r²SCAN gives a neutral indium-site vacancy (VIn) in double perovskite InSr<sub>2</sub>SbO<sub>6</sub> (40 atoms per supercell) a mean outward displacement of first-shell atoms from the defect site of 0.046 Å and a maximum atomic displacement in the host lattice of 0.374 Å.